DFT results

MgCd3S3Te (Pmn21), on the lattice of MgHg3S3Te
functional: LDA
calculated band-gap energy: 1.1 eV